Cu$_{10}$AgAu (#12) was studied in EAM (force field), where its V/N equals 12.9 Å³ per atom.

BaRh$_2$Sn (#166) was studied in SCAN+rVV10, where its V/N equals 24.9 Å³ per atom.

Sr$_2$SiS$_4$ (#40) was studied in PET-OMAD-S (machine-learned potential), where its V/N equals 24.4 Å³ per atom.

Within r2SCAN meta-GGA, Zr$_4$N$_3$ (#65) is found to have a V/N of 13.8 Å³ per atom.